[PBEsol] MgY2Ga2 (P4/mbm), (100) surface, 11.0 Å film: DOS near EF (about ±0.2 eV) = 0.843 states/eV per atom
[HSE06] ordered Cs1.5Rb0.5KSb(11-20) slab (P3m1), 6.1 Å film: calculated Eg = 0.47 eV